First-principles data

| Crystal | Space group | Functional | Remark | Result |
|---|---|---|---|---|
| Sr8PtAu2N | P2/m, no. 10 | DFT (r2SCAN) | - | average net Bader charge per Sr atom 1.10 e; average net Bader charge per Pt atom -2.47 e; average net Bader charge per Au atom -2.14 e; average net Bader charge per N atom -2.08 e |
| Rb2BaO2 | P-3m1 | DFT (r2SCAN) | - | Eg (r2SCAN, no SOC) 1.66 eV |
| La5Mg4Ga4 | I4/m, no. 87 | DFT (r2SCAN) | - | ΔEf -0.5 eV per atom |
| Pt6AlGe | P4/mmm, no. 123 | DFT (r2SCAN) | - | resistivity × MFP, worst axis 19.4 ×10⁻¹⁶ Ω m² |
| Rb2SnAs2 | Ibam, no. 72 | r2SCAN+rVV10 | - | number of 4p electrons per rubidium atom in filled states 6.0; band center ε_4p − E_VBM of occupied Rb states -11.79 eV; number of 5s electrons per tin atom in filled states 1.3; band center ε_5s − E_VBM of occupied Sn states -7.57 eV; number of 5p electrons per tin atom in filled states 2.3; number of 4s electrons per arsenic atom in filled states 1.7 |
| Ca3Ga3SbSi2O14 | P321 | hybrid DFT (HSE06) | - | calculated smallest direct gap 5.66 eV; calculated electronic band gap Eg with SOC included 5.51 eV; calculated smallest direct gap including spin–orbit coupling (SOC) 5.65 eV |
| NaLiHfF6 | P-31c | hybrid DFT (HSE06) | - | calculated smallest direct gap 9.95 eV; calculated electronic band gap Eg with SOC included 9.90 eV; calculated smallest direct gap including spin–orbit coupling (SOC) 9.94 eV |
| Bi4MnSe7 | Cm, no. 8 | r2SCAN+rVV10 | - | ΔEf -0.5 eV per atom |
| C13H11N | P21 | r2SCAN+rVV10 shifted to the HSE06 gap | - | n (λ = 589 nm, E at 28° to a) 1.70; index of refraction for b-polarized light (589 nm) 1.95; principal index of refraction at λ = 589 nm with vibration direction 44° from c 2.18 |
| BaSc(BO3)2 | R-3 | DFT (r2SCAN) | - | magnetic polarization J 0.089 T; spin polarization of the density of states at the Fermi level -100 % |
| YRuPtSi2 | I-4m2, no. 119 | DFT (r2SCAN) | - | 4d-projected local density of states at the Fermi level per eV per yttrium atom 0.61; 4d-projected local density of states at the Fermi level per eV per ruthenium atom 0.54; 5d-projected local density of states at the Fermi level per eV per platinum atom 0.18; 3p-projected local density of states at the Fermi level per eV per silicon atom 0.21 |
| CaRh2Al3 | Cmcm | DFT (r2SCAN) | metallic, and in good metals electrons carry most of the heat | bulk/shear modulus ratio 2.31; vl 5.54 km/s; transverse speed of sound 2.90 km/s; average speed of sound 3.25 km/s; θD 368 K; minimum lattice thermal conductivity 0.92 W/(m K) |